Simulation summary

the gas-phase dissociative ionization e⁻ + EtNH2 → C2H5⁺ + NH2 + 2 e⁻, parent molecule: ethylamine
functional: CCSD(T)//ωB97X-D3(BJ)
0 K thermochemical threshold energy: 11.65 eV

the gas-phase dissociative electron attachment e⁻ + Mo(CO)3(NH3) → Mo(CO)3⁻ + NH3
functional: PBE0-D3(BJ)//ωB97X-D3(BJ)
remark: not checked against measurements
0 K thermochemical threshold energy: 0.01 eV

gas-phase ion-pair formation e⁻ + ZnMe(OMe) → Zn(OMe)⁻ + CH3⁺ + e⁻
functional: CCSD(T)//ωB97X-D3(BJ)
remark: not checked against measurements
0 K thermochemical threshold energy: 11.42 eV

RuH2⁻ + F dissociation channel of electron attachment to an isolated RuH2F molecule
functional: CCSD(T)//ωB97X-D3(BJ)
remark: not checked against measurements; a species has a lower, rearranged form
0 K thermochemical threshold energy: 3.10 eV

Cl⁻ production by DEA to gas-phase Hf(SiH3)Cl3 with Hf(SiH3)Cl2 as the neutral fragment
functional: ωB97M-V//ωB97X-D3(BJ)
remark: not checked against measurements
0 K thermochemical threshold energy: 1.85 eV

gas-phase dissociative ionization e⁻ + SnEtCl → SnEt⁺ + Cl + 2 e⁻
functional: B2GP-PLYP-D3(BJ)//ωB97X-D3(BJ)
remark: not checked against measurements
0 K thermochemical threshold energy: 10.62 eV

the gas-phase dissociative electron attachment e⁻ + SiHClI2 → SiHClI + I⁻
functional: PBE0-D3(BJ)//ωB97X-D3(BJ)
remark: not checked against measurements
0 K thermochemical threshold energy: 0.05 eV

gas-phase dissociative electron attachment e⁻ + NbEtCl4 → NbCl4 + C2H5⁻
functional: B2GP-PLYP-D3(BJ)//ωB97X-D3(BJ)
remark: not checked against measurements
0 K thermochemical threshold energy: 2.01 eV

gas-phase ion-pair formation e⁻ + PMe2(NEt2) → PMe2⁻ + NEt2⁺ (rearranged) + e⁻
functional: ωB97M-V//ωB97X-D3(BJ)
remark: not checked against measurements
0 K thermochemical threshold energy: 7.44 eV

gas-phase ion-pair formation e⁻ + Hf(OMe) → Hf⁺ + OCH3⁻ + e⁻
functional: B2GP-PLYP-D3(BJ)//ωB97X-D3(BJ)
remark: not checked against measurements; an atom's spin-orbit lowering may be too small
0 K thermochemical threshold energy: 10.30 eV

the gas-phase dissociative electron attachment e⁻ + Rh(O2CH)3 → Rh(O2CH)2 + O2CH⁻
functional: r²SCAN-D4//ωB97X-D3(BJ)
remark: not checked against measurements
0 K thermochemical threshold energy: -0.12 eV

the gas-phase dissociative electron attachment e⁻ + SnO2 → SnO⁻ + O
functional: CCSD(T)//ωB97X-D3(BJ)
remark: not checked against measurements
0 K thermochemical threshold energy: 1.82 eV

gas-phase dissociative electron attachment e⁻ + AlMe2(OSiH3) → AlMe2⁻ + SiH3O
functional: ωB97M-V//ωB97X-D3(BJ)
remark: not checked against measurements
0 K thermochemical threshold energy: 5.02 eV

electron-induced dipolar dissociation of gaseous SnF2(OH) into SnF2⁺ and OH⁻
functional: ωB97M-V//ωB97X-D3(BJ)
remark: not checked against measurements
0 K thermochemical threshold energy: 10.92 eV

O⁻ production by DEA to gas-phase TaO(NH2)3 with Ta(NH2)3 as the neutral fragment
functional: CCSD(T)//ωB97X-D3(BJ)
remark: not checked against measurements
0 K thermochemical threshold energy: 6.99 eV

WHF⁻ + H dissociation channel of electron attachment to an isolated WH2F molecule
functional: ωB97M-V//ωB97X-D3(BJ)
remark: not checked against measurements; a ground state's spin is unsure
0 K thermochemical threshold energy: 1.82 eV

gas-phase dissociative electron attachment e⁻ + Mo(NtBu)(NH2)2 → Mo(NH2)2 + NtBu⁻
functional: ωB97M-V//ωB97X-D3(BJ)
remark: not checked against measurements; a ground state's spin is unsure
0 K thermochemical threshold energy: 4.17 eV

gas-phase ion-pair formation e⁻ + AlMe2(SMe) → AlMe(SMe)⁺ + CH3⁻ + e⁻
functional: PBE0-D3(BJ)//ωB97X-D3(BJ)
remark: not checked against measurements
0 K thermochemical threshold energy: 9.97 eV

gas-phase dissociative ionization e⁻ + WCpH → WCp + H⁺ + 2 e⁻
functional: CCSD(T)//ωB97X-D3(BJ)
remark: not checked against measurements; a ground state's spin is unsure; a structure keeps a stray imaginary mode
0 K thermochemical threshold energy: 17.13 eV

dissociative ionization of gas-phase PCl4 by electron impact to give PCl3⁺ + Cl + 2e⁻
functional: PBE0-D3(BJ)//ωB97X-D3(BJ)
remark: not checked against measurements
0 K thermochemical threshold energy: 10.73 eV

the gas-phase dissociative electron attachment e⁻ + AlOI → AlI⁻ + O
functional: CCSD(T)//ωB97X-D3(BJ)
remark: not checked against measurements
0 K thermochemical threshold energy: 3.97 eV

gas-phase CO⁺ formation via e⁻ + MoH(CO)2 → MoH(CO) + CO⁺ + 2e⁻
functional: PBE0-D3(BJ)//ωB97X-D3(BJ)
remark: not checked against measurements
0 K thermochemical threshold energy: 15.88 eV

electron-impact ion-pair formation from gas-phase SiFCl2 giving SiFCl⁺ and Cl⁻
functional: B2GP-PLYP-D3(BJ)//ωB97X-D3(BJ)
remark: not checked against measurements
0 K thermochemical threshold energy: 9.23 eV

the gas-phase ion-pair formation e⁻ + Si(NSi2H6) → Si⁻ + NSi2H6⁺ (rearranged) + e⁻
functional: CCSD(T)//ωB97X-D3(BJ)
remark: not checked against measurements
0 K thermochemical threshold energy: 8.89 eV